DFT results

PBEsol gives Zn6SSe2Te3 [Amm2, orthorhombic] a K0 of 58 GPa.
HSE06 gives TaMnAl2 [P4/mmm, tetragonal] (remark: doubtful: it relaxed to a cell whose proportions differ from the given one's by over 8%) a K0 of 109 GPa.
PBEsol predicts that Al2SSeTe [Cm, monoclinic] (in the unit cell of Ga2SSeTe) has a K0 of 29 GPa.
r²SCAN gives Pt3Fe4 [R3] a K0 of 202 GPa.
r²SCAN predicts that ZrFeCoGa [F-43m] has a K0 of 188 GPa.
SevenNet-l3i5 (machine-learned potential) gives V11Mo [Immm, orthorhombic] a K0 of 183 GPa.
SevenNet-0 (machine-learned potential) gives CuMn2Al3 [P4/mmm] a K0 of 147 GPa.
PET-OMat-S (machine-learned potential) predicts that SmPtGe [Cmcm] has a K0 of 98 GPa.